First-principles data

With r²SCAN, we obtain for VTiSi₂ (No. 65) a density of states within about 0.2 eV of the Fermi level of 0.581 states/eV per atom and a mean Fermi velocity of 3.640 10⁵ m/s. With PBE+D3(BJ), we obtain for Nb₂O₃Se (No. 156) (+1.5% biaxial strain parallel to (0001)) a density of states within about 0.2 eV of the Fermi level of 1.004 states/eV per atom, an energy relative to the unstrained cell of 7.812 meV/atom and a mean in-plane stress, positive in tension of 5.945 GPa. Calculations on a 2D slab of CoWS₂Br₂ with revPBE yield a density of states within about 0.2 eV of the Fermi level of 0.488 states/eV per atom, a spin polarisation near the Fermi level of 20.25 % and a largest spin moment on one atom of 0.871 μB. Calculations on TiVCu₂ (No. 25) with LDA yield a density of states within about 0.2 eV of the Fermi level of 0.777 states/eV per atom and a mean Fermi velocity of 3.350 10⁵ m/s.